DFT results

Crystal & Space group & Theory & Result \\
\hline
monoclinic RbMnF$_{4}$·H$_{2}$O & C2/c & r2SCAN+U & mean Bader basin volume (Rb) 25.3 Å³; mean Bader basin volume (Mn) 7.7 Å³; mean Bader basin volume (O) 17.7 Å³; mean Bader basin volume (H) 1.7 Å³; mean Bader basin volume (F) 15.0 Å³ \\
rhombohedral Ba$_{4}$ScWReO$_{12}$ & R3m & DFT-r2SCAN & nearest neighbours (Re–O) 1.81 Å; nearest neighbours (W–O) 1.84 Å; nearest neighbours (Sc–O) 2.07 Å; nearest neighbours (Ba–O) 2.77 Å \\
orthorhombic CuSe$_{2}$O$_{5}$ & Pbcn & DFT-HSE06 & calculated least direct gap 3.04 eV \\
triclinic K$_{4}$NiP$_{2}$S$_{8}$ & P-1 & r2SCAN+rVV10 & electrons per atom (filled shells, K 3p) 6.0; band centre from the valence band top (filled shells, K 3p) -13.44 eV; electrons per atom (filled shells, Ni 3d) 8.7; band centre from the valence band top (filled shells, Ni 3d) -1.10 eV; electrons per atom (filled shells, P 3p) 2.8; electrons per atom (filled shells, S 3p) 4.7 \\
Ta2ZnGa2Al3 & P-4m2 & DFT-r2SCAN & states at the Fermi level per eV per atom of its element (Ta 5d) 0.68; states at the Fermi level per eV per atom of its element (Zn 3d) 0.013; states at the Fermi level per eV per atom of its element (Ga 4s) 0.005; states at the Fermi level per eV per atom of its element (Ga 4p) 0.10; states at the Fermi level per eV per atom of its element (Al 3p) 0.049 \\
trigonal YCdInCl$_{6}$ & P-31c & DFT-HSE06 & calculated band gap 3.77 eV \\
tetragonal Sr$_{2}$RhAg & P4/mmm & DFT-r2SCAN & unscreened plasma energy of free electrons 3.49 eV; least unscreened plasma energy over polarisations 3.41 eV; lowest plasmon 8.43 eV; plasmonic quality −ε1/ε2 at 633 nm 0.46; sunlight absorbed by an opaque piece 38 %; daylight through a 10 nm film 34 % \\
monoclinic Co$_{2}$Ir & C2/m & DFT-r2SCAN & resistivity times mean free path along worst axis 8.42 ×10⁻¹⁶ Ω m²; spin polarisation of current 16 % \\
cubic K$_{2}$USnO$_{6}$ & Fm-3m & r2SCAN shifted to the HSE06 gap & refractive index at long wavelengths 1.98; electronic permittivity 3.94; refractive index at 589 nm 2.04; Abbe number 25; onset of direct absorption at 1 per μm 4.47 eV; calculated onset above band gap 0.69 eV \\
monoclinic C$_{12}$H$_{32}$CaO$_{19}$ & C2 & r2SCAN+rVV10 & formation energy -0.85 eV per atom \\
CsBi2Br7 & P-1 & DFT-HSE06 & calculated least direct gap 3.74 eV; calculated band gap with spin-orbit coupling 2.82 eV; calculated least direct gap with spin-orbit coupling 2.85 eV \\
tetragonal USnTe & P4/nmm & r2SCAN+rVV10 & colour CIELAB (L*) 66; colour CIELAB (a*) 5; colour CIELAB (b*) -1; colour CIELAB (C*) 5 \\
monoclinic VP$_{4}$ & C2/c & DFT-r2SCAN & formation energy -0.45 eV per atom \\
C7H12AgBrN2O7S & P-1 & r2SCAN+rVV10 & field gradient Vzz (Br) 74.6 ×10²¹ V/m²; field gradient's asymmetry (Br) 0.07; quadrupole coupling size (Br) 557 MHz; highest NQR line (Br) 279 MHz \\
NbNi4Al3 & R-3m & DFT-r2SCAN & resistivity times mean free path along worst axis 15.3 ×10⁻¹⁶ Ω m² \\
Nb2NiIr & P4/mmm & DFT-r2SCAN & interband ε2 (3 eV) 20; interband ε2 (5 eV) 12 \\